Calculated properties

We ran PBEsol on HSE06 geometries on interstitial H (charge +1; 4.5 Å into the amorphous SiO2 from the interface; nearest its centre are H at 0.0 Å, O at 1.0 Å and Si at 2.3 Å) in a stack of SiO2/Si0.75Ge0.25(001) strained to Si (remark: atoms' shifts narrowly missed their lab check; one small model of the interface; the alloy is an ordered stand-in) and found that its initial-state O 1s binding-energy shift caused by the defect (one atom 3.1 Å from the defect's centre, the lower in value of 2 sorts there) is 0.55 eV, its initial-state O 1s binding-energy shift caused by the defect (one atom 3.1 Å from the defect's centre, the higher in value of 2 sorts there) is 1.19 eV, its initial-state O 1s binding-energy shift caused by the defect (one atom 3.3 Å from the defect's centre, the lower in value of 2 sorts there) is 0.64 eV, its initial-state O 1s binding-energy shift caused by the defect (mean over 2 atoms 3.3 Å from the defect's centre, the higher in value of 2 sorts there) is 1.26 eV, its initial-state Si 2p binding-energy shift caused by the defect (one atom 3.3 Å from the defect's centre) is 0.61 eV and its initial-state Si 2p binding-energy shift caused by the defect (one atom 3.4 Å from the defect's centre) is 0.82 eV.
We ran harmonic transition-state theory on r2SCAN+rVV10//rev-vdW-DF2 on CH3NC(CH3)NCH* + O* -> CH3NC(CH3)NC* + OH* on Ru (0001) (remark: the same calculation in rev-vdW-DF2 missed its lab check on barriers) and found that its log10 of the forward rate constant in s⁻¹ (200 °C, per site at unit coverages) is -4.6, its log10 of the forward rate constant in s⁻¹ (300 °C, per site at unit coverages) is -1.5, its log10 of the forward rate constant in s⁻¹ (400 °C, per site at unit coverages) is 0.8 and its log10 of the backward rate constant in s⁻¹ (300 °C, per site at unit coverages) is 3.5.
When cubic Al3Sc in Pm-3m, No. 221 (L1_2 structure, uniaxial tension along [100], all other stress components relaxed) is calculated with r2SCAN (remark: past the first instability in r2SCAN), the stiffness of the softest long-wavelength acoustic wave (at 15% tensile strain) is 0.5 GPa and the stiffness of the softest long-wavelength acoustic wave (at 25% tensile strain) is 7.5 GPa.
When an In atom (neighbours O at 2.04, 2.11, 2.13 and 2.13 Å; H at 1.86 Å; nearest metal In at 3.27 Å; 1.86 Å from the defect) at interstitial H (charge 0; as H on metal; nearest metals In at 1.9 Å, Ga at 2.5 Å, In at 3.0 Å, Zn at 3.2 Å and In at 3.3 Å) in amorphous InGaZnO_x (In/Ga/Zn molar ratio 2/1/1) is calculated with HSE06 on r2SCAN geometries (remark: a learned potential made the glass; the structure isn't a minimum in HSE06; this form is never the stable one in HSE06), the net s spin on the atom (in its PAW sphere) is -0.025 electrons, the net p spin on the atom (in its PAW sphere) is 0.002 electrons and the net d spin on the atom (in its PAW sphere) is 0.043 electrons.
We ran RPBE on rescaled PBEsol geometries on cubic RuAl (201) in Pm-3m, No. 221 (unreconstructed, vicinal to Al-ended (100), lowest-energy edge termination in PBEsol at midway chemical potentials, whose least coordinated atom is Al with 6 neighbours, with 0.5 more Al atoms per period than the crystal and its terraces would have) (remark: not checked against measurements) and found that its work function is 3.87 eV.
When one Cu atom on free-standing monolayer 1H-WS2 with a vacancy of one W and three of its S neighbours (cut from the upper face) (where it lands from above) is calculated with r2SCAN+rVV10 (remark: this method missed its lab check), the height above the sheet's mid-plane is -0.20 Å.
When the gas-phase reaction GeHMe3 → GeMe3 + H is calculated with a collision-limit estimate on ωB97M-V//PBE0-D3(BJ) (remark: not checked against measurements), the log10 of an upper bound on the high-pressure rate constant in s⁻¹ (200 °C) is -22.4, the log10 of an upper bound on the high-pressure rate constant in s⁻¹ (300 °C) is -15.5 and the log10 of an upper bound on the high-pressure rate constant in s⁻¹ (400 °C) is -10.7.
We ran r2SCAN + SOC + Boltzmann transport with a constant mean free path on lacunar spinel GaTa4Se8 (structure optimized with r2SCAN) (remark: the same calculation in r2SCAN missed its lab check) and found that its apparent carrier density from the size of the mean Hall coefficient at 295 K is 0.383 ×10²² cm⁻³ and its Hall mobility at 295 K per nm of mean free path is 2.71 cm²/(V s).
When α-quartz SiO2(0001) with initially 9.7 Q2 silanols (OH groups) per nm², after 5.6 HCl per nm² have adsorbed (periodic surface cell, 1.44 nm² in area) is calculated with r2SCAN+rVV10, the mean Bader charge (added Cl bonded to 1 H) is -0.41 e and the mean Cl-H bond length (added Cl bonded to 1 H) is 1.338 Å.
When C16 Zr2Ni in I4/mcm, No. 140 (structure optimized with r2SCAN) is calculated with r2SCAN + SOC + Boltzmann transport with a constant mean free path (remark: not checked against measurements), the transverse orbital magnetoresistance Δρ/ρ (averaged over three axes, with field times mean free path at 100 T nm) is 3.0 %, the transverse orbital magnetoresistance Δρ/ρ (averaged over three axes, with field times mean free path at 1000 T nm) is 76 %, the longitudinal orbital magnetoresistance Δρ/ρ (averaged over three axes, with field times mean free path at 100 T nm) is 1.5 % and the longitudinal orbital magnetoresistance Δρ/ρ (averaged over three axes, with field times mean free path at 1000 T nm) is 31 %.
We ran PBEsol (partly with r2SCAN force constants) + T-matrix and Boltzmann transport on Zr on Si's site in zinc-blende GeSi in F-43m (ordered model, neutral, Zr relaxed off the site, 1e20 defects/cm³) (remark: the same calculation in r2SCAN missed its lab check; from a small supercell, whose images affect the defect strongly; the real, disordered material conducts heat much less well) and found that its mean phonon-defect scattering rate (0.5 THz) is 0.079 ns⁻¹, its mean phonon-defect scattering rate (1 THz) is 1.6 ns⁻¹, its mean phonon-defect scattering rate (1.5 THz) is 14 ns⁻¹, its mean phonon-defect scattering rate (2 THz) is 190 ns⁻¹, its mean phonon-defect scattering rate (3 THz) is 110 ns⁻¹ and its mean phonon-defect scattering rate (4 THz) is 100 ns⁻¹.
We ran r2SCAN+rVV10//rev-vdW-DF2 on the reaction Al(acac)(CH3)* → Al(acac)* + CH3* on Al/Ir-terminated IrAl(110) (acac: acetylacetonate) (remark: the same calculation in rev-vdW-DF2 missed its lab check) and found that its activation barrier from the adsorbed reactant is 0.84 eV.
When atomically adsorbed nitrogen on the silicon-terminated (210) face of TiSi (indexed with b < c < a) is calculated with RPBE//rev-vdW-DF2 (remark: the same calculation in rev-vdW-DF2 missed its lab check), the formation energy (against NH3(g) and H2(g)) is 0.08 eV.
When a suspended (111)-oriented film, 1.78 nm in thickness, of cubic Ir in Fm-3m, No. 225 (8 layers of atoms, upper face decorated with ordered nitrogen adatoms (7.8 nm⁻²), J ∥ [10-1], T = 300 K) is calculated with r2SCAN (remark: not checked against measurements; the adsorbed layer is unstable against desorbing as molecules), the ballistic conductance per width (Fermi level shifted by -0.2 eV) is 34.2 G₀/nm, the ballistic conductance per width (Fermi level shifted by -0.1 eV) is 34.5 G₀/nm, the ballistic conductance per width (Fermi level shifted by +0.1 eV) is 33.4 G₀/nm and the ballistic conductance per width (Fermi level shifted by +0.2 eV) is 33.4 G₀/nm.
When the reaction Ru(tmm)(CO)3 → C7H5O3Ru* + H* (by C-H scission; Ru(tmm)(CO)3 = tricarbonyl(trimethylenemethane)ruthenium) at a full inhibitor layer of pyridine (bound by pyridine → C5H4N* + ½ H2; 4.6 per nm²) on bare Mo(110) surface (1.54 nm² slab cell, gas phase at 10 Pa) is calculated with transition-state theory on rev-vdW-DF2//r2SCAN+rVV10 (remark: not checked against measurements; assumes that the H is carried off; with estimated vibrations), the log10 of the net rate per site in s⁻¹, ignoring competing reactions (150 °C) is -25.0, the log10 of the net rate per site in s⁻¹, ignoring competing reactions (250 °C) is -20.8 and the log10 of the net rate per site in s⁻¹, ignoring competing reactions (350 °C) is -17.9.
When an ordered monolayer of the amine C6H7N (R-NH2 → RNH2*, R = phenyl) on pristine Co(0001) (coverage 4.76 molecules nm⁻², 2 per surface cell) is calculated with rev-vdW-DF2 (remark: this kind of calculation missed its lab check), the monolayer thickness (from the uncoated surface's top atom to the molecules', not counting H) is 5.9 Å.